First-principles data

| compound | space group | functional | atomic volume [Å³/atom] |
|---|---|---|---|
| hexagonal Ta4In2N5 | P-6m2, #187 | r²SCAN+rVV10 | 12.9 |
| monoclinic SnAuPt4PdNi34Ge38B | Cm, #8 | r2SCAN | 13.8 |
| LaMoO3 | Pnma | r²SCAN+U | 13.5 |
| orthorhombic GaInCd2Ge2N6 | Pna21, #33 | r2SCAN | 13.2 |